compound, space group, system, theory, remark, result
4H-SiC, P63mc, "As on C's site, on the 2b site with 4 Si neighbours at a mean 1.88 Å, with the pure elements as reservoirs", rev-vdW-DF2 with HSE06 band edges, not converged with the cell's size; not checked against measurements, defect formation energy with EF halfway between the VBM and CBM 3.34 eV; thermodynamically stable charge state at EF = E_VBM + Eg/2 1 e
2H-MoSe2, -, "Hf substitutional on Mo (Hf(Mo)), μi = μi(pure element) for every species", HSE06, a hybrid suits this metal reservoir poorly; not checked against measurements, defect formation energy with EF halfway between the VBM and CBM -1.12 eV; thermodynamically stable charge state at EF = E_VBM + Eg/2 -1 e; formation energy at the VBM for charge state -1 -0.41 eV; formation energy at the VBM for charge state -2 0.32 eV
cubic InP, "F-43m, no. 216", "interstitial Mn (Mn(i)), μi = μi(pure element) for every species", rev-vdW-DF2 with HSE06 band edges, a lower state may be missing; not checked against measurements, defect formation energy with EF halfway between the VBM and CBM 1.24 eV; thermodynamically stable charge state at EF = E_VBM + Eg/2 2 e
alpha-GeTe, "R3m, no. 160", "S substitutional on Te (S(Te)), μi = μi(pure element) for every species", r²SCAN+rVV10 with HSE06 band edges, not checked against measurements, defect formation energy with EF halfway between the VBM and CBM -0.15 eV; thermodynamically stable charge state at EF = E_VBM + Eg/2 0.00 e
zinc-blende GaSb, F-43m, "interstitial Mo, with the pure elements as reservoirs", HSE06, an unsure finite-size correction; a lower state may be missing; a hybrid suits this metal reservoir poorly; not checked against measurements, defect formation energy with EF halfway between the VBM and CBM 3.39 eV; thermodynamically stable charge state at EF = E_VBM + Eg/2 0.00 e; formation energy at the VBM for charge state +2 2.96 eV; formation energy at the VBM for charge state +1 2.99 eV; formation energy at the VBM for charge state 0 3.39 eV
rhombohedral ZnInGaO4, "R3m, no. 160", "Si substitutional on In (Si(In)), μi = μi(pure element) for every species", r²SCAN with HSE06 band edges, not checked against measurements, defect formation energy with EF halfway between the VBM and CBM -2.47 eV; thermodynamically stable charge state at EF = E_VBM + Eg/2 1 e
alpha-quartz SiO2, P3221, "Sc on Si's site, with the pure elements as reservoirs", HSE06, a hybrid suits this metal reservoir poorly; not checked against measurements, defect formation energy with EF halfway between the VBM and CBM 0.36 eV; thermodynamically stable charge state at EF = E_VBM + Eg/2 -1 e; formation energy at the VBM for charge state 0 2.79 eV; formation energy at the VBM for charge state -1 4.27 eV
Si-I, -, "interstitial Ta (Ta(i)), μi = μi(pure element) for every species", rev-vdW-DF2 with HSE06 band edges, a lower state may be missing; not checked against measurements, defect formation energy with EF halfway between the VBM and CBM 2.94 eV; thermodynamically stable charge state at EF = E_VBM + Eg/2 0.00 e
cubic CaF2, -, "S substitutional on F (S(F)), μi = μi(pure element) for every species", r²SCAN with HSE06 band edges, not checked against measurements, defect formation energy with EF halfway between the VBM and CBM 7.49 eV; thermodynamically stable charge state at EF = E_VBM + Eg/2 0.00 e
alpha-Ga2O3, R-3c, "interstitial C, with the pure elements as reservoirs", HSE06, a lower state may be missing; not checked against measurements, defect formation energy with EF halfway between the VBM and CBM 1.42 eV; thermodynamically stable charge state at EF = E_VBM + Eg/2 4 e; formation energy at the VBM for charge state +4 -7.85 eV
cubic GaAs, -, "interstitial Mo (Mo(i)), μi = μi(pure element) for every species", r²SCAN with HSE06 band edges, a lower state may be missing; not checked against measurements, defect formation energy with EF halfway between the VBM and CBM 3.67 eV; thermodynamically stable charge state at EF = E_VBM + Eg/2 1 e
tetragonal perovskite BaTiO3, -, "interstitial Cl (Cl(i)), μi = μi(pure element) for every species", rev-vdW-DF2 with HSE06 band edges, the perfect host is probably unstable at 0 K; a lower state may be missing; the guest may have taken a host atom's site; not checked against measurements, defect formation energy with EF halfway between the VBM and CBM 3.38 eV; thermodynamically stable charge state at EF = E_VBM + Eg/2 1 e
monoclinic ordered Ga0.125Al0.875N, "Cm, no. 8", "interstitial O (O(i)), atomically ordered alloy, each species in equilibrium with its pure elemental phase", rev-vdW-DF2 with HSE06 band edges, a lower state may be missing; not checked against measurements, defect formation energy with EF halfway between the VBM and CBM 1.28 eV; thermodynamically stable charge state at EF = E_VBM + Eg/2 0.00 e
wurtzite GaN, -, "Ta substitutional on Ga (Ta(Ga)), μi = μi(pure element) for every species", rev-vdW-DF2 with HSE06 band edges, not checked against measurements, defect formation energy with EF halfway between the VBM and CBM -0.56 eV; thermodynamically stable charge state at EF = E_VBM + Eg/2 2 e
CuAu-ordered Ga0.5Al0.5As, "P-4m2, no. 115", "O substitutional on As (O(As)), atomically ordered alloy, each species in equilibrium with its pure elemental phase", rev-vdW-DF2 with HSE06 band edges, not checked against measurements, defect formation energy with EF halfway between the VBM and CBM -1.73 eV; thermodynamically stable charge state at EF = E_VBM + Eg/2 -1 e
cubic BN, "F-43m, no. 216", "Cl substitutional on N (Cl(N)), μi = μi(pure element) for every species", rev-vdW-DF2 with HSE06 band edges, not converged with the cell's size; an unsure finite-size correction; not checked against measurements, defect formation energy with EF halfway between the VBM and CBM 9.14 eV; thermodynamically stable charge state at EF = E_VBM + Eg/2 2 e
anatase TiO2, -, "C substitutional on Ti (C(Ti)), μi = μi(pure element) for every species", r²SCAN with HSE06 band edges, not checked against measurements, defect formation energy with EF halfway between the VBM and CBM 7.84 eV; thermodynamically stable charge state at EF = E_VBM + Eg/2 0.00 e
2H-WS2, "P63/mmc, no. 194", "interstitial F (F(i)), μi = μi(pure element) for every species", HSE06, a lower state may be missing; not checked against measurements, defect formation energy with EF halfway between the VBM and CBM -0.66 eV; thermodynamically stable charge state at EF = E_VBM + Eg/2 -1 e; formation energy at the VBM for charge state -1 0.14 eV
HfZrO4, Cmmm, "Sc on Hf's site, with the pure elements as reservoirs", r²SCAN with HSE06 band edges, not checked against measurements, defect formation energy with EF halfway between the VBM and CBM 0.84 eV; thermodynamically stable charge state at EF = E_VBM + Eg/2 -1 e
Zn2SnO4, P4122, "Ga on Zn's site, on the 4a site with 6 O neighbours at a mean 2.13 Å, with the pure elements as reservoirs", r²SCAN with HSE06 band edges, not checked against measurements, defect formation energy with EF halfway between the VBM and CBM -1.95 eV; thermodynamically stable charge state at EF = E_VBM + Eg/2 1 e
tetragonal ordered Ge0.25Si0.75, "P-4m2, no. 115", "Ba substitutional on Ge (Ba(Ge)), atomically ordered alloy, each species in equilibrium with its pure elemental phase", rev-vdW-DF2 with HSE06 band edges, not converged with the cell's size; not checked against measurements, defect formation energy with EF halfway between the VBM and CBM 2.89 eV; thermodynamically stable charge state at EF = E_VBM + Eg/2 0.00 e
cubic Sc2O3, -, "Sb substitutional on Sc (Sb(Sc)), substitutional 8a site bonded to 6 O, mean bond length at the site 2.12 Å, atoms exchanged with the pure elemental phases", HSE06, a hybrid suits this metal reservoir poorly; not checked against measurements, defect formation energy with EF halfway between the VBM and CBM 6.40 eV; thermodynamically stable charge state at EF = E_VBM + Eg/2 2 e; formation energy at the VBM for charge state +2 0.69 eV; formation energy at the VBM for charge state 0 7.66 eV
2H-WSe2, -, "Hf substitutional on W (Hf(W)), μi = μi(pure element) for every species", rev-vdW-DF2 with HSE06 band edges, not checked against measurements, defect formation energy with EF halfway between the VBM and CBM -1.30 eV; thermodynamically stable charge state at EF = E_VBM + Eg/2 -2 e
monoclinic ZrO2, P21/c, "Sb on Zr's site, with the pure elements as reservoirs", HSE06, a hybrid suits this metal reservoir poorly; not checked against measurements, defect formation energy with EF halfway between the VBM and CBM 7.25 eV; thermodynamically stable charge state at EF = E_VBM + Eg/2 1 e; formation energy at the VBM for charge state +1 4.62 eV; formation energy at the VBM for charge state -1 10.98 eV